compound, space group, system, theory, remark, result
"slab model of the orthorhombic Pca21 HfO2 (100) surface (free-standing, 6 cation layers)", -, "polar axis c, 1×2 cell, bare, doped with 1 Si for Hf per 51 Å² cell, dopants in the middle layers", one-shot HSE06 on r²SCAN+rVV10 orbitals and geometries, not checked against measurements; includes the doped film's leaving its phase, "energy to dissolve Si, consuming low cristobalite and producing monoclinic HfO2 0.469 eV per Si"
ZrSi2, Cmcm, H migration by the interstitial mechanism, r²SCAN, not checked against measurements, Em in the (010) plane (w/o ZPE) 0.34 eV; ZPE-corrected diffusion barrier in the (010) plane 0.30 eV
amorphous Al2O3 with 7.2×10¹⁴ F atoms/cm², -, "reaction Al* + F* + HNMe2(g) → Al(NMe2)* + HF(g) at a top Al atom (originally bonded to 2 O and 2 F), 1.11 nm^2 surface supercell", RPBE//r²SCAN+rVV10, "not checked against measurements; one patch of a glass that a learned potential made; the surface is metastable, as it has a lower form", ΔE_rxn for the ligand-uptake step 1.30 eV
"threefold-coordinated Si with two C and one N neighbours and an unpaired dangling bond, near the nitrided SiO2/4H-SiC(11-20) interface", -, 0.7 Å into the 4H-SiC from interface 2, TASK, one site in one model; the same calculation in HSE06 failed its lab check, Fermi level above the 4H-SiC VBM at which charge states +1 and 0 have equal formation energy 1.07 eV; Fermi level above the 4H-SiC VBM at which charge states 0 and -1 have equal formation energy 2.63 eV
Ru, P63/mmc, "free-standing 1.76 nm thick (11-20) film, 13 atomic layers, 300 K, current along [0001]", PBEsol + non-self-consistent spin-orbit coupling on rescaled r²SCAN geometries, not checked against measurements; functionals differ widely on its moments, ballistic conductance per width G/W at -0.2 eV relative to the Fermi level 24.7 G₀/nm; ballistic conductance per width G/W at -0.1 eV relative to the Fermi level 23.0 G₀/nm; ballistic conductance per width G/W at +0.1 eV relative to the Fermi level 23.1 G₀/nm; ballistic conductance per width G/W at +0.2 eV relative to the Fermi level 24.6 G₀/nm
beta-Ga2O3, C2/m, "vacancy of O next to a vacancy of O, on the O site with 3 Ga neighbours at a mean 1.91 Å and the O site with 4 Ga neighbours at a mean 2.01 Å, net spin 1 μB at charge +3 and 0 μB at charge +2, in a metastable form at charge +2", DD-r²SCAN, one charge is never the lowest (negative U); the pair isn't bound at some charges; such values missed their lab check, "reorganisation energy λ for q = +3, starting at the q = +2 equilibrium geometry 1.45 eV; HR factor, q = +3, starting at the q = +2 geometry 46; effective phonon energy at charge +3, +3/+2 configuration coordinate 27 meV; reorganisation energy λ for q = +2, starting at the q = +3 equilibrium geometry 1.46 eV; HR factor, q = +2, starting at the q = +3 geometry 57; effective phonon energy at charge +2, +3/+2 configuration coordinate 22 meV"
gaseous Sn(hmds)2, -, name: bis(bis(trimethylsilyl)amido)tin, PBE0-D3(BJ)//ωB97X-D3(BJ), not checked against measurements, VIE 7.47 eV; IE_ad 7.10 eV; E(neutral) − E(anion) with both at the neutral equilibrium geometry 0.65 eV; electron affinity E(optimized neutral) − E(optimized anion) 1.17 eV; vertical detachment energy (VDE) of the anion 1.47 eV
hydroxylated monoclinic ZrO2(-111) with 4.5 bridging OH nm⁻², -, "reaction O-H* + Ru(EtCp)2 → O-Ru(EtCp)* + EtCpH (Ru(EtCp)2 = bis(ethylcyclopentadienyl)ruthenium) at a full inhibitor layer of butanal (bound by butanal + H* → C4H9O*; 3.0 per nm²), less one molecule per cell,, simulation cell cross-section 1.33 nm²", HSE06-D3(BJ)//r²SCAN+rVV10, not checked against measurements, "reaction energy with the products still adsorbed, referenced to the separated reactants 1.35 eV"
BN, F-43m, "Mo on B's site, charge +1, 2 unpaired electrons, no free-carrier scattering, 1e20 defects/cm³", r²SCAN + T-matrix and Boltzmann transport, this method missed its lab check on dopants that give free carriers; the defect's scattering is probably a little low; leaves out scattering by the defect's spin or reorientation, kL (T = 200 K) 385 W m-1 K-1; kL (T = 400 K) 290 W m-1 K-1; kL (T = 600 K) 251 W m-1 K-1
Be-doped rock-salt MgO (4 Be replacing Mg in 16 formula units), -, "(001) layer, ε_biaxial = -2%, one quasi-random configuration, SG P1, pseudocubic setting with a ≤ b", PBEsol, the same calculation in r2SCAN+rVV10 missed its lab check; r2SCAN+rVV10 missed a lab check of how strain shifts anatase's soft mode, soft phonon frequency for polarization along a 390 1/cm; soft-mode frequency along the b axis 390 1/cm; soft-mode frequency along the c axis 246 1/cm; fractional soft-mode contribution to ε_ion along a 0.13; soft-mode fraction of the ionic dielectric constant along b 0.12; c-axis soft-mode contribution normalized to the c-axis ionic dielectric constant 0.10
clean Mo(110), -, "surface Mo atom (bonded to 10 Mo, and to 2 N of the adsorbate; level with the adsorbate-free surface's top heavy atom; one of 2 alike) beside intact adsorbed N2, coverage = 0.89/nm2", r²SCAN ΔSCF on r²SCAN+rVV10 geometries, -, "Mo 3d5/2 core-level binding energy relative to EF (calibrated against one experimental peak) 227.94 eV; ΔEB(Mo 3d5/2) relative to the substrate line 0.04 eV; Mo 3d5/2 XPS shift due to initial-state effects, measured from the substrate's own peak 0.21 eV; final-state contribution to the Mo 3d5/2 core-level shift relative to the substrate peak -0.17 eV"
ReBe2, P63/mmc, r2SCAN structure, HSE06 + Boltzmann transport with a constant mean free path, not checked against measurements, "three-axis-averaged transverse orbital Δρ/ρ(0) at Bℓ = 100 T nm (ℓ the mean free path) 1.2 %; three-axis-averaged transverse orbital Δρ/ρ(0) at Bℓ = 1000 T nm (ℓ the mean free path) 38 %; orbital Δρ/ρ (B ∥ I, three-axis average, Bℓ = 100 T nm) 0.63 %; orbital Δρ/ρ (B ∥ I, three-axis average, Bℓ = 1000 T nm) 14 %"
HBr* → Br* + H* on Si-terminated NbSi2(10-12), -, -, harmonic transition-state theory on optB88-vdW//rev-vdW-DF2, the same calculation in rev-vdW-DF2 missed its lab check on barriers; the saddle is mainly another motion than the bond's breaking, "log10(k1/s⁻¹), forward step, T = 200 °C 11.4; log10(k1/s⁻¹), forward step, T = 300 °C 11.6; log10(k1/s⁻¹), forward step, T = 400 °C 11.7; log10 of the reverse rate constant in s⁻¹ at 300 °C, per site at unit coverages -2.2; log₁₀ of the surface reaction probability per collision from the gas phase at 300 °C -0.6"
gas-phase reaction Mo(MeCp)(CO)2(NO) + Si(NH2)4 → Mo(NH2)(CO)2(NO) + Si(NH2)3(cyclo[C(CH3)CHCHCHCH]), -, second reactant: a molecular model of an amino group; surface modeled: silicon nitride, transition-state theory with Eckart tunneling on r²SCAN-D4//ωB97X-D3(BJ), "not checked against measurements; in ωB97M-V at 300 °C it's limited by the products' separation, so only an upper bound; another of the model's groups binds in the highest saddle, which may lie too low", "log10 k at 100 °C (high-pressure limit, k in cm³ molecule⁻¹ s⁻¹) -43.3; log10 k at 200 °C (high-pressure limit, k in cm³ molecule⁻¹ s⁻¹) -35.6; log10 k at 300 °C (high-pressure limit, k in cm³ molecule⁻¹ s⁻¹) -31.3; log10 k at 400 °C (high-pressure limit, k in cm³ molecule⁻¹ s⁻¹) -29.1"
Ge(100)-(2×1):Cl with one Cl on each dimer atom, -, "etch step (*Ge)GeCl3 → *GeCl + GeCl2(g) (GeCl2 leaving; once the site has reacted with 2 HCl), 1.28 nm^2 surface supercell", HSE06-D3(BJ)//r²SCAN+rVV10, r2SCAN+rVV10 missed its lab check on desorption; includes the strain of a crowded layer, ΔEr for forming the separated products 0.78 eV; energy to desorb the gaseous product 0.58 eV
amorphous In-Ga oxide (In:Ga = 1:1), -, nearest metal to an H on metal at an O vacancy holding one H (charge -1; with two electrons trapped on metals), HSE06 ΔSCF on r²SCAN geometries, "not checked against measurements; a learned potential made the glass; without the cell's charged background, about 0.2 eV higher per unit of positive charge; some sites may ionize in a larger cell; most sites are probably less stable than at charge +1", Ga 2p ⟨ΔEb⟩ over 7 Ga sites (zero at the mean Ga binding energy of the film without defects) -0.11 eV; ΔEB(Ga 2p) relative to the Ga average in the defect-free film (minimum of 7 Ga sites) -0.41 eV; Ga 2p core-level binding energy shift relative to the Ga average in the defect-free film (maximum over 7 sites where the atom is Ga) 0.11 eV
β-Si3N4(0001) with 6.0 Cl and 6.0 NH per nm², -, "recoil ejection of H from the surface, primary knock-on atom H, 1.01 Å deeper than the outermost atom, 1 H–N bond to the slab, directed along the normal toward vacuum, 1.50 nm² cell, 0 K", r²SCAN, on a coarse k-mesh that may miss the band edges, "computed Eg (slab, before recoil) 4.94 eV"
the gas-phase reaction TaF5 → TaF4 + F, -, -, PBE0-D3(BJ), -, Ta-F bond distance to the departing ligand in the reactant complex 1.873 Å; total Wiberg-Mayer bond order to the dissociating ligand 0.80; k_rel (relaxed force constant) of the bond undergoing dissociation 454 N/m; Bader charge of the leaving ligand in the reactant -0.67 e; De (frozen fragment geometries) 698 kJ/mol
low-density amorphous InGaZnO4 (5.24 g/cm³), -, "Ga atom (bonded to 4 O; 3.47 Å from the defect) at an O vacancy holding one H (charge +1; as H on metal; the missing O was bonded to 2 In and 2 Zn; nearest metals In at 2.2 Å, Zn at 2.3 Å, Zn at 3.2 Å, In at 3.3 Å and Ga at 3.5 Å)", r²SCAN, such values missed their lab check; a learned potential made the glass; includes a lasting rearrangement of the glass, C_Q (e²qQ/h) of ⁷¹Ga 16.9 MHz; electric field gradient asymmetry parameter 0.53
"β-Ga2O3:Ti (C2/m, [Ti] = 9.5×10²⁰ cm⁻³, on 2.5% of Ga sites)", -, "charge-neutral periodic doping, site bonded to 6 oxygen atoms, cell fixed to the undoped r2SCAN lattice, no spin-orbit interaction", r²SCAN, "the same calculation in HSE06 missed its lab check; dopant states pin the Fermi level, so the carrier count is an estimate", EF − E_VBM 3.382 eV; increase in the optical absorption threshold energy 0.419 eV
SiHN(CH3)2* → SiN(CH3)2* + H* on the Si-terminated C54-TiSi2(111) surface, -, -, rev-vdW-DF2, not checked against measurements, reaction energy with each species adsorbed separately 0.09 eV
"Si0.5Ge0.5(100)-(2×1), with one F on each dimer atom", -, "etch step F2(g) → F (on a further Si and a further Ge) + F (on its neighbour Ge), with the surface's Si-Ge parted (the first reaction of F2 near the Ge-Ge back bond of (*Ge)2(*SiF)GeF), 1.22 nm² cell", RPBE//r²SCAN+rVV10, r2SCAN+rVV10 missed its lab check on barriers; another bond may react more easily; one random arrangement of the alloy, "activation barrier relative to the adsorbed state 0.09 eV; energy of the TS referenced to the separated reactants 0.27 eV; Eb,rev 4.43 eV; highest overall barrier between any state and a later state on the energy profile 0.27 eV"
W(110) (clean) vs. a-SiO2 (4.1 OH nm⁻²), -, "initial uptake of tricarbonyl(trimethylenemethane)ruthenium after the inhibitor trimethoxy(propyl)silane (100 Pa; a full layer wherever it stays), at 10 Pa precursor", transition-state theory on rev-vdW-DF2//r²SCAN+rVV10 (no better than guessing on published processes), "this method missed its lab check on sticking probabilities; first steps on ideal surfaces, not a film's selectivity; one patch of a glass that a learned potential made; the reference surface relaxed to a lower form; the slab has a lower form; this approach missed its lab check on selectivity", log10 of the relative uptake rate on W(110) versus SiO2 at 150 °C -12.7
clean (100)-oriented TiN surface, -, "reaction Ru(tmm)(CO)3 → Ru(tmm)(CO)2* + CO* (Ru(tmm)(CO)3 = tricarbonyl(trimethylenemethane)ruthenium) at a full inhibitor layer of HCOOH (bound by HCOOH → CHO2* + ½ H2; 5.6 per nm²), simulation cell cross-section 1.78 nm²", r²SCAN+rVV10, "not checked against measurements; a product has no bond to the surface, and might desorb", "reaction energy with the products still adsorbed, referenced to the separated reactants 1.26 eV"